Calculated properties

At the HSE06 level, Ag3AsSe4 [Pmn21] shows a formation energy per atom of -0.16 eV per atom.
According to r2SCAN, Cu2MgO4 [I41/amd] has a formation energy per atom of -1.25 eV per atom.
At the r2SCAN level, VRuP [Pnma] (no spin) shows a formation energy per atom of -0.75 eV per atom.
According to r2SCAN, In3AsSe2 [Immm] has a formation energy per atom of -0.48 eV per atom.
According to r2SCAN, Ti3CdC2 [P6_3/mmc] has a formation energy per atom of -0.78 eV per atom.
According to r2SCAN+rVV10, CuPt-ordered GaAlAs2 has a formation energy per atom of -0.52 eV per atom.
According to r2SCAN+rVV10, SbTe [P-3m1] has a formation energy per atom of -0.11 eV per atom.
At the r2SCAN+rVV10 level, Ba6Sn2O [P2_1/c] shows a formation energy per atom of -1.12 eV per atom.
At the HSE06 level, In3GaN4 [Cm] shows a formation energy per atom of -0.04 eV per atom.
At the r2SCAN+U level, Tl3MnO4 [P63] shows a formation energy per atom of -1.14 eV per atom.
According to r2SCAN+rVV10, YPt2Sn [P63/mmc] has a formation energy per atom of -1.08 eV per atom.
According to r2SCAN+rVV10, Mg2Cd3Se5 [Cmc2_1] has a formation energy per atom of -1.02 eV per atom.